Relaxed structures from a DFT study of BeTe (F-43m); in tension along [111]

They can include metastable forms, forms that only their symmetry keeps from distorting, and reference structures, such as a clean host or a free molecule. Many lattices were held, and may come from another functional.

The crystal (BeTe), relaxed in r2SCAN with its tensile strain held at 1% and its other strains free:
{"group": "R3m", "cell": {"a": 3.998, "c": 9.906}, "sites": [["Be", "3a", 0, 0, 0.0004], ["Te", "3a", 0, 0, 0.2496]]}

The crystal (BeTe), relaxed in r2SCAN with its tensile strain held at 2.5% and its other strains free:
{"group": "R3m", "cell": {"a": 3.989, "c": 10.053}, "sites": [["Be", "3a", 0, 0, 0.0009], ["Te", "3a", 0, 0, 0.2491]]}

The crystal (BeTe), relaxed in r2SCAN with its tensile strain held at 5% and its other strains free:
{"group": "R3m", "cell": {"a": 3.976, "c": 10.299}, "sites": [["Be", "3a", 0, 0, 0.9986], ["Te", "3a", 0, 0, 0.7514]]}

The crystal (BeTe), relaxed in r2SCAN with its tensile strain held at 7.5% and its other strains free:
{"group": "R3m", "cell": {"a": 3.966, "c": 10.544}, "sites": [["Be", "3a", 0, 0, 0.0015], ["Te", "3a", 0, 0, 0.2485]]}

The crystal (BeTe), relaxed in r2SCAN with its tensile strain held at 10% and its other strains free:
{"group": "R3m", "cell": {"a": 3.958, "c": 10.789}, "sites": [["Be", "3a", 0, 0, 0.0009], ["Te", "3a", 0, 0, 0.2491]]}

The crystal (BeTe), relaxed in r2SCAN with its tensile strain held at 15% and its other strains free:
{"group": "R3m", "cell": {"a": 3.952, "c": 11.279}, "sites": [["Be", "3a", 0, 0, 0.9971], ["Te", "3a", 0, 0, 0.2529]]}

The crystal (BeTe), relaxed in r2SCAN with its tensile strain held at 12.5% and its other strains free:
{"group": "R3m", "cell": {"a": 3.953, "c": 11.034}, "sites": [["Be", "3a", 0, 0, 0.0007], ["Te", "3a", 0, 0, 0.7493]]}

The crystal (BeTe), relaxed in PBEsol with its tensile strain held at 1% and its other strains free:
{"group": "R3m", "cell": {"a": 3.962, "c": 9.818}, "sites": [["Be", "3a", 0, 0, 0.9995], ["Te", "3a", 0, 0, 0.7505]]}

The crystal (BeTe), relaxed in PBEsol with its tensile strain held at 2.5% and its other strains free:
{"group": "R3m", "cell": {"a": 3.952, "c": 9.964}, "sites": [["Be", "3a", 0, 0, 0.9989], ["Te", "3a", 0, 0, 0.7511]]}

The crystal (BeTe), relaxed in PBEsol with its tensile strain held at 5% and its other strains free:
{"group": "R3m", "cell": {"a": 3.939, "c": 10.207}, "sites": [["Be", "3a", 0, 0, 0.0019], ["Te", "3a", 0, 0, 0.2481]]}

The crystal (BeTe), relaxed in PBEsol with its tensile strain held at 7.5% and its other strains free:
{"group": "R3m", "cell": {"a": 3.928, "c": 10.45}, "sites": [["Be", "3a", 0, 0, 0.0022], ["Te", "3a", 0, 0, 0.2478]]}

The crystal (BeTe), relaxed in PBEsol with its tensile strain held at 10% and its other strains free:
{"group": "R3m", "cell": {"a": 3.919, "c": 10.693}, "sites": [["Be", "3a", 0, 0, 0.9979], ["Te", "3a", 0, 0, 0.7521]]}

The crystal (BeTe), relaxed in PBEsol with its tensile strain held at 12.5% and its other strains free:
{"group": "R3m", "cell": {"a": 3.913, "c": 10.936}, "sites": [["Be", "3a", 0, 0, 0.9986], ["Te", "3a", 0, 0, 0.7514]]}

The crystal (BeTe), relaxed in PBEsol with its tensile strain held at 17.5% and its other strains free:
{"group": "R3m", "cell": {"a": 3.911, "c": 11.422}, "sites": [["Be", "3a", 0, 0, 0.0023], ["Te", "3a", 0, 0, 0.7477]]}

The crystal (BeTe), relaxed in PBEsol with its tensile strain held at 16.25% and its other strains free:
{"group": "R3m", "cell": {"a": 3.91, "c": 11.301}, "sites": [["Be", "3a", 0, 0, 0.9989], ["Te", "3a", 0, 0, 0.2511]]}

The crystal (BeTe), relaxed in PBEsol with its tensile strain held at 15% and its other strains free:
{"group": "R3m", "cell": {"a": 3.911, "c": 11.179}, "sites": [["Be", "3a", 0, 0, 0.9998], ["Te", "3a", 0, 0, 0.2502]]}

The crystal (BeTe), relaxed in RPBE with its tensile strain held at 1% and its other strains free:
{"group": "R3m", "cell": {"a": 4.038, "c": 10.006}, "sites": [["Be", "3a", 0, 0, 0.0004], ["Te", "3a", 0, 0, 0.2496]]}

The crystal (BeTe), relaxed in RPBE with its tensile strain held at 2.5% and its other strains free:
{"group": "R3m", "cell": {"a": 4.03, "c": 10.154}, "sites": [["Be", "3a", 0, 0, 0.0008], ["Te", "3a", 0, 0, 0.2492]]}

The crystal (BeTe), relaxed in RPBE with its tensile strain held at 5% and its other strains free:
{"group": "R3m", "cell": {"a": 4.018, "c": 10.402}, "sites": [["Be", "3a", 0, 0, 0.0013], ["Te", "3a", 0, 0, 0.2487]]}

The crystal (BeTe), relaxed in RPBE with its tensile strain held at 7.5% and its other strains free:
{"group": "R3m", "cell": {"a": 4.008, "c": 10.65}, "sites": [["Be", "3a", 0, 0, 0.0013], ["Te", "3a", 0, 0, 0.2487]]}

The crystal (BeTe), relaxed in RPBE with its tensile strain held at 10% and its other strains free:
{"group": "R3m", "cell": {"a": 4.001, "c": 10.897}, "sites": [["Be", "3a", 0, 0, 0.0006], ["Te", "3a", 0, 0, 0.2494]]}

The crystal (BeTe), relaxed in RPBE with its tensile strain held at 15% and its other strains free:
{"group": "R3m", "cell": {"a": 3.995, "c": 11.393}, "sites": [["Be", "3a", 0, 0, 0.9966], ["Te", "3a", 0, 0, 0.2534]]}

The crystal (BeTe), relaxed in RPBE with its tensile strain held at 13.75% and its other strains free:
{"group": "R3m", "cell": {"a": 3.995, "c": 11.269}, "sites": [["Be", "3a", 0, 0, 0.9979], ["Te", "3a", 0, 0, 0.2521]]}

The crystal (BeTe), relaxed in RPBE with its tensile strain held at 12.5% and its other strains free:
{"group": "R3m", "cell": {"a": 3.997, "c": 11.145}, "sites": [["Be", "3a", 0, 0, 0.001], ["Te", "3a", 0, 0, 0.749]]}
